DFT results

[PBEsol] Cs2NaBiCl6 [Fm-3m], neutral Bi interstitial, 30-atom cell, from the pure elements: formation energy E_f = 3.52 eV
[PBEsol] YGa3 [Pm-3m, no. 221], La_Y defect, 1 out of 8 (remark: doubtful): electronic DOS in a window of about ±0.4 eV centered on the Fermi energy = 0.360 states/eV per atom
[r2SCAN] K4H4Se2Mo5O23 [C2, no. 5], F_O defect (site 1 of 24), 1 out of 46: total magnetization of the cell = 1.001 μB, largest local magnetic moment (spin contribution) = 0.804 μB
[SevenNet-0 (machine-learned potential)] Ba6RuOsN6O [R3, no. 146]: volume = 22.5 Å3/atom
[r²SCAN+D3(BJ)] TaSe2 [P-6m2], Bi substituting for Se (site 3 of 4), 1 in 24: electronic DOS in a window of about ±0.4 eV centered on the Fermi energy = 0.650 states/eV per atom
[r²SCAN+rVV10] Fe3Pt4Ni2 [C2/m, no. 12], (100) surface, d_slab = 3.9 Å (remark: doubtful: it includes the strain energy of another functional's geometry): surface energy per unit area = 2.39 J/m^2
[PET-OMAD-S (machine-learned potential)] Rh4Zn3Sb [I4/mmm, no. 139]: second-order elastic constant C44 = 92.22 GPa, Hill-averaged Poisson ratio = 0.321, polycrystalline longitudinal elastic wave velocity vl = 5.075 km s⁻¹, polycrystalline transverse sound velocity = 2.605 km s⁻¹, Debye temperature derived from elastic moduli = 361.2 K
[rVV10] InSbSSe2 [P3m1, no. 156], freestanding sheet, layer count 1 (remark: doubtful): E_vac − E_VBM = 5.58 eV